Calculations on Rb2KBiF6 (space group Fm-3m) with r2SCAN shifted to the HSE06 gap+SOC yield a photon energy at which the direct absorption coefficient reaches 10 μm⁻¹ of 5.40 eV, an absorption coefficient at 589 nm from direct transitions of 0.00 per μm and an ideal solar conversion efficiency of a 0.5 micron thick PV cell without phonon-assisted absorption of 0.0 %.
With r²SCAN, we obtain for LaPt2O4 (space group I41/a) a wavelength of the reflectance dip of 590 nm and a reflectance at the dip of 9 %.